First-principles data

1. amorphous Ga-Zn mixed oxide with a molar Ga-to-Zn ratio of 1:5, Zn atom (bonded to 4 O; 2.15 Å from the defect) at an O vacancy holding two H (charge +2; as one H on metal and a hydroxyl; the missing O was bonded to 1 Ga and 3 Zn; nearest metals Ga at 1.7 Å, Zn at 2.1 Å, Zn at 2.1 Å, Zn at 2.3 Å and Zn at 3.4 Å): r2SCAN meta-GGA (remark: not checked against measurements; a learned potential made the glass; without the cell's charged background, about 0.2 eV higher per unit of positive charge; with the core hole its sign may differ) initial-state ΔBE(Zn 1s) vs. the Zn mean in the defect-free film 0.73 eV, change in the atom's initial-state Zn 1s binding energy on introducing the defect 0.59 eV
2. amorphous indium gallium zinc oxide with an atomic ratio of In:Ga:Zn = 1:1:2, Zn atom (bonded to 4 O; to 5 O without the defect; 2.25 Å from the defect) at an O vacancy (charge +2; the missing O was bonded to 4 Zn; nearest metals Zn at 2.2 Å, Zn at 2.5 Å, Zn at 2.6 Å, Ga at 3.3 Å and Ga at 3.6 Å): r2SCAN meta-GGA (remark: not checked against measurements; a learned potential made the glass; without the cell's charged background, about 0.2 eV higher per unit of positive charge; with the core hole its sign may differ) initial-state ΔBE(Zn 1s) vs. the Zn mean in the defect-free film 0.25 eV, change in the atom's initial-state Zn 1s binding energy on introducing the defect 0.53 eV
3. amorphous Ga-Zn oxide (Ga:Zn = 1:1), Zn atom (bonded to 5 O; 3.28 Å from the defect) at interstitial H (charge -1; as H on metal; nearest metals Ga at 1.6 Å, Ga at 2.5 Å, Zn at 2.7 Å, Ga at 2.8 Å and Zn at 3.0 Å): r2SCAN meta-GGA (remark: not checked against measurements; a learned potential made the glass; usually not the lowest form at this charge; includes a lasting rearrangement of the glass; without the cell's charged background, about 0.2 eV higher per unit of positive charge; with the core hole its sign may differ) initial-state ΔBE(Zn 1s) vs. the Zn mean in the defect-free film -0.01 eV, change in the atom's initial-state Zn 1s binding energy on introducing the defect 0.03 eV
4. amorphous In-Ga-Zn oxide (In:Ga:Zn = 2:1:3), Zn atom (bonded to 4 O; 3.73 Å from the defect) at an O vacancy (charge 0; the missing O was bonded to 1 In and 2 Zn; nearest metals Zn at 1.2 Å, In at 1.8 Å, Zn at 2.5 Å, Zn at 3.3 Å and Zn at 3.3 Å): r2SCAN meta-GGA (remark: not checked against measurements; a learned potential made the glass; with the core hole its sign may differ) initial-state ΔBE(Zn 1s) vs. the Zn mean in the defect-free film -0.28 eV, change in the atom's initial-state Zn 1s binding energy on introducing the defect -0.17 eV
5. amorphous InGaZnO₄ generated with a cooling rate of 3 K/ps, Zn atom (bonded to 5 O; 2.50 Å from the defect) at interstitial H (charge +1; as a hydroxyl; nearest metals Zn at 2.3 Å, Zn at 2.4 Å, Zn at 2.5 Å, Ga at 2.6 Å and In at 2.9 Å): r2SCAN meta-GGA (remark: not checked against measurements; a learned potential made the glass; includes a lasting rearrangement of the glass; without the cell's charged background, about 0.2 eV higher per unit of positive charge; with the core hole its sign may differ) initial-state ΔBE(Zn 1s) vs. the Zn mean in the defect-free film -0.49 eV, change in the atom's initial-state Zn 1s binding energy on introducing the defect -0.31 eV
6. amorphous indium gallium zinc oxide with an atomic ratio of In:Ga:Zn = 1:1:4, Zn atom (bonded to 4 O; 3.17 Å from the defect) at an O vacancy with one H 2.9 Å away (charge -1; as H on metal; the missing O was bonded to 4 Zn; the metals nearest to the vacant site are Zn at 1.1 Å, Zn at 1.6 Å, Zn at 2.2 Å, Zn at 3.2 Å and Zn at 3.3 Å): r2SCAN meta-GGA (remark: not checked against measurements; a learned potential made the glass; metals trap two of the electrons, and in HSE06 such forms are almost never as stable as charge +1; includes a lasting rearrangement of the glass; without the cell's charged background, about 0.2 eV higher per unit of positive charge; with the core hole its sign may differ) initial-state ΔBE(Zn 1s) vs. the Zn mean in the defect-free film -0.11 eV, change in the atom's initial-state Zn 1s binding energy on introducing the defect -0.10 eV
7. amorphous In-Zn mixed oxide with a molar In-to-Zn ratio of 1:5, Zn atom (bonded to 4 O; 3.83 Å from the defect) at interstitial H (charge +1; as a hydroxyl; nearest metals Zn at 2.3 Å, Zn at 2.4 Å, Zn at 2.5 Å, Zn at 2.6 Å and Zn at 3.1 Å): r2SCAN meta-GGA (remark: not checked against measurements; a learned potential made the glass; without the cell's charged background, about 0.2 eV higher per unit of positive charge; with the core hole its sign may differ) initial-state ΔBE(Zn 1s) vs. the Zn mean in the defect-free film 0.26 eV, change in the atom's initial-state Zn 1s binding energy on introducing the defect -0.01 eV
8. amorphous Ga-Zn mixed oxide with a molar Ga-to-Zn ratio of 1:2, Zn atom (bonded to 4 O; 2.41 Å from the defect) at interstitial H (charge +1; as a hydroxyl; nearest metals Zn at 2.3 Å, Zn at 2.4 Å, Ga at 2.6 Å, Zn at 2.7 Å and Zn at 3.1 Å): r2SCAN meta-GGA (remark: not checked against measurements; a learned potential made the glass; includes a lasting rearrangement of the glass; without the cell's charged background, about 0.2 eV higher per unit of positive charge; with the core hole its sign may differ) initial-state ΔBE(Zn 1s) vs. the Zn mean in the defect-free film 0.14 eV, change in the atom's initial-state Zn 1s binding energy on introducing the defect -0.04 eV